Calculated properties

| compound | space group | system | method | remark | result | experimental value |
|---|---|---|---|---|---|---|
| ZnFeCr₄S₈ | F-43m | - | PBEsol | not the ground state; doubtful | density of states within about 0.4 eV of the Fermi energy 0.464 states/eV per atom; spin polarization near the Fermi level -21.12 % | - |
| Ta3Mo3Co7 | R3m | - | MACE-MPA-0 (machine-learned potential) | - | lowest zone-centre optic mode frequency (negative when imaginary) 64.08 1/cm | - |
| AuLi7O4 | R-3m | - | PBE | - | volume 13 Å³ per atom | - |
| In₂VPO₈ | Amm2 | +1.2% (001) biaxial strain | PBEsol | - | harmonic mean of the directional hole effective masses 1.640 m_e; E(ε) − E(0) 2.035 meV/atom; avg. in-plane stress (+ = tension) 2.350 GPa | - |
| ordered Ge₀.₁₂₅Si₀.₈₇₅ | I-42m | -1.5% (001) biaxial strain | Tersoff (force field) | - | volume 20 Å³ per atom | - |
| B3 BeSe | - | -2% uniaxial strain parallel to [110] | GFN1-xTB (tight binding) | - | E(ε) − E(0) 3.785 meV/atom; tension-positive uniaxial stress -3.625 GPa | - |
| tetragonal ZrO₂ | - | +2.4% (001) biaxial strain | PBEsol | - | lowest zone-centre optic mode frequency (negative when imaginary) 43.48 1/cm | - |
| RbCr₂Mn₂O₈ | C2/m | - | PBE+U | - | magnetic moment 0.8 μ_B/atom | - |
| Ti₃PtSi₄ | P2₁/m | +1.2% uniaxial strain parallel to [100] | PBE | - | volume 15 Å³ per atom | - |
| ordered Ge₀.₆₂₅Si₀.₃₇₅ | P3m1 | - | PBE | - | calculated minimum direct energy gap 0.257 eV | - |
| NiSb | F-43m | - | PW91 | - | E_form 0.2 eV/atom | NiSb (P63/mmc): formation enthalpy = -65.3 kJ/mol |
| ordered FeS₀.₂₅Te₀.₇₅ | Pmm2 | +2% (100) biaxial strain | PBEsol | doubtful | maximum first-shell bond length around tellurium 2.561 Å; strain perpendicular to the (100) plane -0.815 % | - |